ordered AlP0.75As0.25 (P3m1, #156)
functional: GW (G₀W₀@PBEsol)
calculated VBM–CBM gap: 2.21 eV

(311)-oriented fluorite-type AuAl2 surface, film 12.7 angstroms in thickness
functional: PBEsol+D3
calculated VBM–CBM gap: 0.00 eV
experimental value: bulk AuAl2 (Fm-3m): band gap 0 eV (a metal, no gap)